Simulation summary

- Si(001)-(2×1)-H surface with the in-plane lattice strained +3.0% from its unstrained value, reaction Si3H8(g) + H* → SiH3* + Si2H6(g) (exchange with a surface group; the molecule's Si atom gives one of its own H atoms to the leaving group, and takes the surface's) at a surface Si atom, 2.51 nm² cell: r2SCAN+rVV10 TS distance between the two Si atoms that become bonded 2.92 Å, TS bond distance Si-H, shorter of the two bonds formed in the reaction 1.54 Å, TS bond distance Si-H, longer of the two bonds formed in the reaction 2.08 Å, d(Si–Si) at the TS (bond cleaved) 2.73 Å, TS bond length of the shorter of the two Si–H bonds that are cleaved 1.52 Å, R(Si-H) in the transition-state geometry, longer of the two bonds broken 1.90 Å